DFT results

crystal & space group & case & functional & remark & result \\
\hline
LiHf2S4 & Fd-3m & - & r2SCAN+rVV10 & - & bulk modulus B 68 GPa \\
MgZnGe2As4 & P2221 & - & HSE06, with r2SCAN's spin-orbit correction & - & computed energy gap of the photodiode's absorbing layer 1.18 eV \\
Mn2PdO6 & Pnnm & - & r2SCAN+U & - & calculated density 5.98 g/cm³; signed distance to the hull of all other phases (positive above) 16 meV/atom \\
TiGe2O6 & P4_2/mnm & temperature: 300 & DFT-HSE06 & - & lattice thermal conductivity (LTC) along the highest-LTC direction, HSE06-BTE, 300 K 21.52 W/m-K; average isotopically pure lattice thermal conductivity at 300 K (BTE, HSE06) 18.35 W/m-K; four-phonon scattering fraction for heat-carrying phonons at 300 K (BTE, HSE06) 4.1 %; Λ at κ_cum/κL = 0.5 (HSE06 phonon BTE, 300 K) 48.7 nm; κ_lat (a axis, 300 K, HSE06 BTE) 16.20 W/m-K; lattice thermal conductivity κb at 300 K from HSE06 BTE calculations 16.20 W/m-K \\
TiAl7 & P4/nmm & spin-orbit: if heavy & DFT-r2SCAN & - & α²F-weighted log-average phonon energy from r2SCAN, including any correction for SOC 25.7 meV; clean-limit London penetration depth (r2SCAN, with any spin-orbit correction) 48 nm; intrinsic coherence length ξ0 (r²SCAN, SOC-corrected where applicable) 5644 nm; r2SCAN λ⟨ω²⟩ with spin-orbit correction where applied 311 meV² \\
MgGa5O8 & P4_332 & - & r2SCAN, for the best-conducting or the mean polarisation & - & ħω_p of the lowest plasmon (most conductive polarisation or polarisation average) 1.69 eV \\
fluorite-type copper dialuminide (331) & - & - & DFT-r2SCAN & - & electron work function 4.42 eV \\
Li2Rh2H3 & Cmmm & - & DFT-r2SCAN & - & calculated density 6.47 g/cm³; signed distance to the hull of all other phases (positive above) 97 meV/atom; total density of states (TDOS) at EF 0.34 per eV per atom \\
FeSeS (110) & P2_13 & no spin & r2SCAN+rVV10 & - & surface energy σ 1.62 J/m^2 \\
nickel pyrovanadate & C2/m & - & r2SCAN+U & - & bulk modulus B 134 GPa \\
Fr4SF2 & Cmmm & - & DD-r2SCANH with spin-orbit coupling & - & computed band-gap energy 3.47 eV \\
Li2Pd2H5 & P4/mmm & spin-orbit: if heavy & linear response in r2SCAN & - & electron-phonon coupling strength from r²SCAN with any correction for spin-orbit interaction 0.54 \\
Zr3TiTa16N24 & P312 & - & DFT-r2SCAN & - & formation energy from the elements -1.47 eV per atom \\
KYHf3CN4 & R3m & temperature: 300 & Boltzmann equation in the hybrid HSE06 & - & average κL at 300 K (HSE06, BTE) 15.40 W/m-K; smallest eigenvalue of the HSE06 κl tensor at 300 K 3.48 W/m-K; lattice thermal conductivity anisotropy κ_max/κ_min at 300 K (HSE06) 6.1; HSE06 average phonon linewidth-to-frequency ratio at 300 K 1.0 %; off-diagonal share of the lattice thermal conductivity at 300 K in an HSE06 BTE calculation 1.19 % \\
Au3Ge5P6 & I-43m & (211) surface & r2SCAN+rVV10 & perhaps lowered by a distortion & surface energy σ 0.98 J/m^2 \\
HgCdZn & Ama2 & - & r2SCAN+rVV10 & - & current spin polarization P (majority minus minority) 0.00 %; root-mean-square band velocity at EF 13.83 10⁵ m/s; minimum plasma frequency over all directions 7.07 eV; resistivity–MFP product 13.5 10⁻¹⁶ Ω m²; ρλ along the best axis 12.9 10⁻¹⁶ Ω m²; highest ρλ among the transport axes 14.6 10⁻¹⁶ Ω m² \\